First-principles data

Compound  Space group  Case  Theory  Remark  Result
GeSe  -  two-dimensional (2D) nanosheet, uniaxially strained by +2.4% along a shortest lattice vector  DFT-LDA  -  ΔE vs. the undeformed cell 3.083 meV/atom; 2D uniaxial stress σ (positive in tension) 1.027 N/m
Li2SbNbO6  R-3  +2% axial strain along [11-20] at fixed cross-section  DFT (PBE)  doubtful: it includes the strain energy of another functional's geometry  ΔE vs. the undeformed cell -5.238 meV/atom
TiSi  Cmmm  (100)-plane biaxial strain: +3%  DFT (PBEsol)  doubtful  ΔE vs. the undeformed cell 14.86 meV/atom
Cd5SeTe4  R3m  -1.6% biaxial strain in the (0001) plane  MACE-MPA-0 (machine-learned potential)  -  ΔE vs. the undeformed cell 3.727 meV/atom; mean in-plane stress (negative in compression) -1.073 GPa
W5MoN6  P-6m2  (0001)-plane biaxial strain: +1.5%  PET-OMat-S (machine-learned potential)  -  ΔE vs. the undeformed cell 7.509 meV/atom; mean in-plane stress (negative in compression) 7.498 GPa
Nb2CN  R-3m  -0.75% biaxial strain in the (10-10) plane  PET-OMat-S (machine-learned potential)  -  ΔE vs. the undeformed cell 2.117 meV/atom; mean in-plane stress (negative in compression) -4.018 GPa
ordered Al0.25Ga0.75N  P3m1  uniaxial [11-20] strain of -0.75%  PET-OMAD-S (machine-learned potential)  -  ΔE vs. the undeformed cell 0.561 meV/atom; uniaxial tensile stress (negative in compression) -2.132 GPa
NbWCN  Pmma  (001)-plane biaxial strain: -1.5%  DFT (r2SCAN)  doubtful  ΔE vs. the undeformed cell 11.28 meV/atom